Computed values

* tetragonal Pt2Ge (space group I4/mmm, #139): r²SCAN shear modulus 56.7 GPa, Young's modulus 155 GPa, Poisson ratio 0.37, density 15.4 g/cm³, hydrostatic bulk modulus 195 GPa, universal anisotropy index 1.5
* LaRu2 (space group P63/mmc): r²SCAN shear modulus 15.9 GPa, Young's modulus 46.0 GPa, Poisson ratio 0.45, density 10 g/cm³, hydrostatic bulk modulus 148 GPa, universal anisotropy index 1.4